Computed values

La2ScVO6 (space group P21/c) by r2SCAN+U and HSE06 -> electronic permittivity 4.60, ionic permittivity 21.4, refractive index 2.14, birefringence 0.055, reflectance below the gap 0.133, electronic polarisability 16.6 Å³ per formula unit
orthorhombic CaCu3O4 (space group Cmmm, no. 65) by HSE06 hybrid DFT -> electronic permittivity 4.64, refractive index 2.15, birefringence 0.522, reflectance below the gap 0.134, electronic polarisability 12.6 Å³ per formula unit